compound; system; method; remark; screening component of the substrate-referenced zinc 2p3/2 binding-energy shift [eV]
hydroxylated wurtzite ZnO(0001), with 5.6 bridging OH per nm²; "surface Zn atom (bonded to 5 O; 1.2 Å below the adsorbate-free surface's top heavy atom; one of 2 alike) beside the adsorbed product of the step OH* + EtSH → SEt* + H2O, coverage 0.92 per nm²"; r2SCAN ΔSCF on r2SCAN+rVV10 geometries; "its lab check passed, but had no case like this; the slab has an unscreened polarization field; the product may have lower forms"; 0.34